Simulation summary

PBEsol gives the (11-20) rhombohedral Cd2STe surface (#160) (4.4 Å film) (remark: doubtful: it includes the strain energy of another functional's geometry) a surface energy per unit area of 0.23 J m⁻².
mBJ predicts that trigonal Ga6As5N (#157) has an electron effective mass of 0.11 m_e.
HSE06 predicts that trigonal tin germanide (SnGe3) (#164) (remark: doubtful: the step to a band edge, which was taken from another method's bands, may not hold here) has a calculated E_LUMO − E_HOMO of 0.000 eV.
HSE06@PBE gives the (100) surface of theta-Al2O3 (C2/m) (5.7 Å film) an ionization energy of 8.33 eV.
RPBE predicts that orthorhombic Fe-Co-Ni compound Fe2CoNi (#47) has an electronic density of states near the Fermi level (within about 0.2 eV) of 0.991 states/eV per atom, a spin polarisation in the vicinity of the Fermi level of -69.55 % and a maximum local spin moment of 2.701 μB.
PBEsol gives the (11-20) trigonal PtSeTe surface (#156) (7.8 Å film) an electron work function of 5.06 eV.
MACE-MPA-0 (machine-learned potential) gives substitutional B on the N site (B_N) in delta′-Ti2N (1 in 10) an energy of substitution of 3.11 eV.
PBE predicts that a neutral Se vacancy in La2SSe2 (P-6m2) (35-atom cell) has a net spin magnetisation per cell of 2 μB and a maximum local spin moment of 0.111 μB.